CaMg4Pd2 (space group P42/mnm), Al substituting for Mg, 1 in 16; r²SCAN; substitution energy E_sub -0.46 eV
Ta2Si (space group I4/mcm), Si-site Cd (Cd_Si), site fraction 1/8; r2SCAN-L; N(E) within ~0.4 eV of EF 0.588 states/eV per atom
Au2BrI (space group P4_2cm), two-dimensional crystal, 4-layer stack; HISS; calculated electronic band gap 1.43 eV
Ca6PdBi2, (10-10)-cut slab, approximately 7 Å thick, indexed in the ordered unit cell, with Sr on the outermost Ca sites; HSE06; calculated electronic band gap 0.00 eV